Simulation summary

diamond cubic elemental silicon, interstitial hydrogen (H_i), defect charge of -1 | DFT (PBEsol) (remark: from a small supercell, whose images affect the defect strongly) | H–Si distance (8th to 10th nearest Si atoms): 2.87 angstrom | k_stretch(H–Si) for the 8th–10th nearest Si: 0.2 eV/Å²
reaction Rh(MeCp)* + O* → Rh(cyclo[C(CH2)CHCHCHCH])* + OH* on Rh(211) | rev-vdW-DF2 | transition-state C–H bond length for the bond being broken: 1.40 angstrom | r(H···O) of the newly forming bond in the transition structure: 1.31 angstrom | ν‡ (magnitude of the imaginary frequency, fixed slab): 1492 cm-1 | net charge on the adsorbate at the saddle point (Bader partitioning): -0.68 e | zero-point energy correction to the forward activation energy: -0.16 eV
amorphous In-Ga-Zn oxide (In:Ga:Zn = 2:1:1), In atom (bonded to 4 O and 1 H; to 5 O without the defect; 1.92 Å from the defect) at an O vacancy holding one H (charge -1; as H on metal; the missing O was bonded to 3 In and 1 Zn; nearest metals Zn at 1.8 Å, In at 2.2 Å, In at 2.7 Å, In at 2.8 Å and In at 3.4 Å) | LAK on r2SCAN geometries (remark: such values missed their lab check, which had only other elements; a learned potential made the glass; it may ionize in a larger cell; metals trap two of the electrons, and in HSE06 such forms are almost never as stable as charge +1) | quadrupole coupling constant C_Q of ¹¹⁵In: -173 MHz
SiMe3F adsorbed on hydroxylated monoclinic ZrO2(-111), with 4.5 bridging OH per nm², coverage 0.75 per nm², reacted: split into SiC3H9 (on O) and F (on Zr), 1 Si-F bond opened | ωB97M-V//r2SCAN+rVV10 (remark: not checked against measurements; other products may be lower) | energy of reactive adsorption from the gas phase, negative for exothermic adsorption: -1.37 eV
α-cristobalite SiO2(101) with 4.9 single silanols per nm², etch step (*CH2)2(*O)SiF + HF(g) + H2O(g) → (*CH2)(*O)SiF2 + *CH3 + H2O(g) (HF breaking the Si-C back bond, with H2O as the proton's relay; CH2 in place of two of the site's O neighbours), 1.63 nm² cell | ωB97M-V//r2SCAN+rVV10 with a CCSD(T) cluster correction (remark: not checked against measurements) | co-adsorption energy of both molecules before reaction (negative if bound): -1.18 eV | net reaction energy including product desorption, relative to the separated reactants: -1.00 eV | energy of reaction from the isolated reactants to the adsorbed products, without desorption: -1.47 eV | desorption energy of the product molecule: 0.47 eV
a-InGaZnO4 (low density, 5.24 g/cc), Ga atom (bonded to 4 O at 1.82 to 1.85 Å), pristine structure from quench run 1 | LAK on r2SCAN geometries (remark: such values missed their lab check; a learned potential made the glass) | NQCC C_Q for Ga-71: 12.1 MHz
the gas-phase ion-pair formation e⁻ + GaMe2(CH2tBu) → GaMe2⁻ + CH2tBu⁺ (rearranged) + e⁻ | ωB97M-V//ωB97X-D3(BJ) (remark: not checked against measurements) | thermochemical threshold at 0 K: 8.52 eV
the gas-phase reaction Al(CH3)3 + Si(OH)(OSiH3)3 → Al(CH3)2(OH) + Si(CH3)(OSiH3)3, second reactant: a molecular model of a lone silanol; surface modeled: silica | ωB97X-D3(BJ) | Al–C bond distance (reacting bond, first reactant): 1.96 angstrom | MBO of the reacting Al–C bond in reactant 1: 1.05 | Al Hirshfeld charge (first reactant): 0.59 e | length of the silicon–oxygen bond that reacts in the second reactant: 1.63 angstrom | Mayer bond order of the reacting Si-O bond in the second reactant: 1.34 | Hirshfeld charge q(Si) at the reaction centre of the second reactant: 0.61 e
amorphous Si3N4 surface with 4.3 NH2 nm⁻² and 4.3 NH nm⁻², (cyclopentadienyl)tris(dimethylamido)hafnium adsorbed on a full inhibitor layer of acetylacetone (enol) (bound by Hacac + NH2* → C5H7O2* + NH3; 3.4 per nm²), 1.16 nm² supercell, gas pressure 10 Pa | transition-state theory on rev-vdW-DF2//r2SCAN+rVV10 (remark: not checked against measurements; one patch of a glass that a learned potential made; the slab has a lower form; with estimated vibrations) | log10 of the fractional coverage of physisorbed or chemisorbed intact molecules in equilibrium with the gas at 250 °C, not counting reactions: -12.0
zinc-blende GaAs in F-43m, Ga on As's site, charge +1, spin 3/2, about Td symmetry, nucleus: As with 4 Ga at 2.45 Å, 6.95 Å from the atom with the most spin, mean of 12 alike | DD-PBE0 on HSE06 geometries (remark: the ground state is unsure) | ⁷⁵As NQCC: 3.95 MHz | atomic spin population (Voronoi partitioning): 0.004 electrons
gaseous Sn(hmds)2⁺, doublet, cation of: bis(bis(trimethylsilyl)amido)tin | ωB97X-D3(BJ) | zero-point vibrational energy: 12.543 eV
NaTaO3 crystallizing in the ilmenite structure type, R-3 phase, no external stress | r2SCAN+rVV10 (remark: not checked against measurements; the ilmenite-type cell's phonons weren't tested) | average Na bond length: 2.377 angstrom | Na-site ECoN: 5.9 | average Ta bond length: 1.978 angstrom | Ta-site ECoN: 5.6
ScAl7N8 in Cm, interstitial As, an ordered alloy | DFT (r2SCAN) (remark: the guest may have taken a host atom's site) | shortest As–Al separation, defect charge -3: 2.24 angstrom
TiSi in Pnma, 0.2 at.% excess Ti | RPBE + dilute-defect thermodynamics (remark: the same calculation in r2SCAN missed its lab check on diffusion in compounds) | effective activation energy for Si vacancy-mediated diffusion along the a axis at 300 °C (formation + migration): 3.21 eV | effective activation energy for Ti vacancy-mediated diffusion along the a axis at 300 °C (formation + migration): 6.89 eV | total effective activation energy along a for diffusion by vacancy pairs (divacancies) at 300 °C, formation plus migration: 5.21 eV | effective activation energy for Si interstitial-mediated diffusion along the a axis at 300 °C (formation + migration): 6.16 eV
layer of F adatoms on the (111) surface of Mo, A = 1.2 nm² | r2SCAN+rVV10//rev-vdW-DF2 (remark: the surface itself rearranges; at best metastable in rev-vdW-DF2; may be far too high, as forms that rebuild the surface were set aside) | integral formation energy per adsorbate at 21.6 nm⁻², referred to gaseous F2: -3.61 eV
isolated neutral Be–Cr atom pair, lowest electronic state found, relative to the separated-atom limit | scalar-relativistic r2SCAN (remark: not checked against measurements) | pair potential V(r) at r = 0.3 Å: 896.6 eV | pair potential V(r) at r = 0.35 Å: 613.3 eV | pair potential V(r) at r = 0.4 Å: 436.2 eV | pair potential V(r) at r = 0.45 Å: 321.1 eV | pair potential V(r) at r = 0.5 Å: 242.6 eV | pair potential V(r) at r = 0.6 Å: 143.1 eV